Computed values

According to r2SCAN+rVV10, Ni2 Pt1 W1 (I-4m2, tetragonal) has a formation energy of -0.17 eV per atom.

According to HSE06 hybrid DFT, H2 Li1 Na1 S2 (C2, monoclinic) (remark: doubtful: it includes the strain energy of another functional's geometry) has a formation energy of -0.80 eV per atom.

At the r2SCAN meta-GGA level, Hg1 Se1 Te1 Zn1 (P3m1, trigonal) shows a formation energy of -0.41 eV per atom.

At the r2SCAN meta-GGA level, Ga5PAs2Sb2 (R3m) shows a formation energy of -0.32 eV per atom.